| compound | theory | remark | result |
|---|---|---|---|
| gas-phase dissociative ionization e⁻ + AlMe2(NHtBu) → AlMe2⁺ + NHtBu + 2 e⁻ | r2SCAN-D4//ωB97X-D3(BJ) | not checked against measurements | thermochemical threshold energy at 0 K 10.36 eV |
| CH$_{3}$CH(CH$_{3}$)NCH on the mixed aluminum/cobalt-terminated CoAl (110) surface | RPBE//rev-vdW-DF2 | the same calculation in rev-vdW-DF2 missed its lab check | formation energy (against CH4(g), NH3(g) and H2(g)) 3.99 eV |